With r2SCAN meta-GGA, we obtain for interstitial Te in Zr2TiC2 in C2/m a binding energy of one added Te atom of -2.70 eV, a volume that one added Te atom takes up of 26.8 Å³ and a change of the cell's net moment with one Te atom added of 0.00 μB.